{"compound": "orthorhombic AgMg3Fe2O4(BO3)2", "space_group": "Pbam, No. 55", "method": "r²SCAN+U", "max. atomic moment [Bohr magnetons]": 4.01, "saturation magnetization [T]": 0.00, "energy by which FM order is favored over the best competing order [meV per magnetic atom]": -6}
{"compound": "Z-phase CrTaN", "space_group": "P4/nmm, No. 129", "method": "r²SCAN", "max. atomic moment [Bohr magnetons]": 0.89, "saturation magnetization [T]": 0.00, "absolute value of the spin polarization at EF [%]": 0.00}
{"compound": "trigonal MnCu4Ga intermetallic", "space_group": "P-3m1, No. 164", "method": "r²SCAN", "max. atomic moment [Bohr magnetons]": 3.66, "saturation magnetization [T]": 0.00, "absolute value of the spin polarization at EF [%]": 0.00, "energy by which FM order is favored over the best competing order [meV per magnetic atom]": -181}
{"compound": "tetragonal TiTa2AgZnSn2Ge", "space_group": "I4, No. 79", "method": "r²SCAN", "remark": "the magnetic order is undecided", "max. atomic moment [Bohr magnetons]": 0.57, "saturation magnetization [T]": 0.01, "absolute value of the spin polarization at EF [%]": 2, "energy by which FM order is favored over the best competing order [meV per magnetic atom]": 0.0}